Calculated properties

[RPBE on rescaled r2SCAN geometries] zirconium trialuminide (Al3Zr) (I4/mmm, No. 139), freestanding 3.66-nm-thick (001)-oriented thin film, D0_23, 25 layers, both faces aluminum-terminated, cutting plane 2.14 Å above the next aluminum/zirconium layer (remark: this method missed its lab check on elements' work functions): work function = 4.11 eV